Simulation summary

We ran HSE on Co2CrGaO6 (R3) and found that its largest spin moment on one atom is 2.821 μB and its median energy of the optical transitions is 4.678 eV.

We ran r²SCAN+D3(BJ) on Bi2Te3-type In2Te3 (R-3m) (at 1 GPa) and found that its lattice constant a is 4.246 Å, its lattice constant c is 28.81 Å, its density is 6.781 g/cm³, its mean distance to the nearest neighbour is 2.920 Å, its shortest distance from In to its first shell of neighbours is 2.870 Å and its longest distance from In to its first shell of neighbours is 3.121 Å. Experimentally, In2Te3 (tetradymite type, R-3m) has a = 4.27, c = 29.65 Å (high-pressure phase). Experimentally, In2Te3 (β, sphalerite, F-43m) at ambient pressure has a density of 5.73 g/cm³.

We ran r²SCAN+rVV10 on MnPtSe4 (C2/m) and found that its formation energy is -0.54 eV/atom.

We ran GGA-PBEsol on tetragonal Mn2Fe3Pd2Ni3 (P4/mmm) (on the lattice of Mn2Fe3Co2Ni3) and found that its mean distance to the nearest neighbour is 2.400 Å and its mean distance from the Pd site to its 12 nearest neighbours is 2.520 Å.

We ran G0W0+BSE on orthorhombic Cl (Cmce) and found that its binding energy of the lowest direct exciton is 3.388 eV, its energy of the lowest bright exciton is 5.967 eV and its refractive index at 589 nm with excitons is 1.610.

When tetragonal LaMoO4 (I4_1/a) is calculated with HSE, the largest spin moment on one atom is 0.779 μB.

When rhombohedral Co5PdFe2 (R3m) is calculated with r²SCAN, the density is 9.047 g/cm³, the mean distance to the nearest neighbour is 2.498 Å, the lattice constant a is 2.561 Å, the lattice constant c is 49.73 Å and the mean distance from the Fe site to its 12 nearest neighbours is 2.579 Å.

When orthorhombic Li2InGaSe2Te2 (Fmm2) is calculated with r²SCAN, the computed band gap is 0.78 eV.

When tetragonal Pd8Mn (I4/mmm) (spins alternating (110) planes) is calculated with GGA-PBEsol, the density is 11.59 g/cm³ and the mean distance to the nearest neighbour is 2.707 Å.

We ran GFN1-xTB (tight binding) on trigonal Ti6O (P-31c) (+1% biaxial strain in the (0001) plane) and found that its energy relative to the unstrained cell is 3.186 meV/atom and its mean in-plane stress, positive in tension is 2.494 GPa.

We ran GGA-PBEsol on PtAgCuAl (Pmmm) (+0.75% shear strain between [010] and [100]) and found that its density of states within about 0.2 eV of the Fermi level is 0.383 states/eV per atom, its mean Fermi velocity is 6.837 10⁵ m/s, its energy relative to the unstrained cell is 0.249 meV/atom and its shear stress is 0.734 GPa.

We ran r²SCAN on tetragonal MgRePd6 (I4mm) and found that its volume is 15.0 Å³/atom.